DFT results

- KNbO2 [#194], start: r²SCAN: GW (G0W0 from r²SCAN) theoretical bandgap 1.92 eV
- NaLi2Mg6Ga3Te12 [#1]: DFT-HSE06 theoretical bandgap 1.49 eV
- YZr4O9 [#1]: DFT-HSE06 theoretical bandgap 0.93 eV
- Cs2SrSb4O12 [#148]: DFT-HSE06 theoretical bandgap 4.64 eV